Calculated properties

Ni3Ge2 [Pnma]
functional: r²SCAN
frequency increase Δω of the highest Raman mode on a linear contraction of 1%: 18.7 cm-1